crystal  case  theory  remark  log10(k_Eyring/s⁻¹) per bond at 80 °C with 1 mol/L etchant
aqueous In-N scission with HF as the etching species (InCl2(H2O)-NHIn(OH)2(H2O) cluster for InN)  3 additional explicit waters, etchant concentration 1 mol/L, via initial coordination of the entering group to the metal  ωB97M-V/C-PCM//B3LYP-D4  this method missed its lab check; the change with temperature is unreliable; the metal has fewer neighbors than in many solids, so may react far more easily than its film; the metal may hold too few waters; ωB97M-V's barriers on metals are below measured ones; forms with a further bridge, which can be much lower, were left out  5.2